Calculated properties

According to HSE06, the (100) surface of Sc8Hf2Zr (space group P-1) (15.8 Å film) has a work function of 2.96 eV. At the r²SCAN level, a (11-20) slab of Ag6InAl (space group R-3, rhombohedral) (d_slab = 3.8 Å) shows a work function of 4.30 eV. According to N12, a (0001) slab of Ta3S4 (space group P63/m, hexagonal) (d_slab = 5.0 Å) has a work function of 4.03 eV. According to r2SCAN+SOC, a (101) slab of RhPt4Al5 (space group P4/m, tetragonal) (d_slab = 8.5 Å) has a work function of 4.52 eV. At the EV93 level, a (110) slab of VPd5Cu4 (space group P4/mmm, tetragonal) (d_slab = 8.5 Å) shows a work function of 4.18 eV. At the PBEsol level, a (001) slab of PdNi2B (space group Cmcm, orthorhombic) (d_slab = 6.6 Å) shows a work function of 4.33 eV. According to r²SCAN, a sheet of ZrTi3Te8 (space group R-3m) (2 layers) has a work function of 4.99 eV. According to PBEsol, a (110)-cut slab of Ti4FeNi (ca. 8 Å thick) has a work function of 4.13 eV. According to r²SCAN, a (110)-cut slab of CaSc4Pd5 (thickness ≈ 9 Å, indices referred to the ordered cell, La substituted for the outermost Ca) has a work function of 3.29 eV. According to r²SCAN, a (100) slab of Hf2Zn (space group I4/mmm, tetragonal) (d_slab = 9.6 Å) has a work function of 3.59 eV. At the LDA level, a (010) slab of V5Ru6Zn (space group Cmmm, orthorhombic) (d_slab = 6.3 Å) shows a work function of 4.94 eV. At the v2-sregTM level, a (100) slab of Hf4GeSi (space group I422, tetragonal) (d_slab = 6.5 Å) shows a work function of 3.12 eV.